Simulation summary

Crystal & Space group & System & Functional & Hole mass (harmonic mean over directions) [m_e] \\
\hline
gamma-indium monoselenide & R3m, No. 160 & freestanding sheet, 1 layer & DFT-LDA & 3.947 \\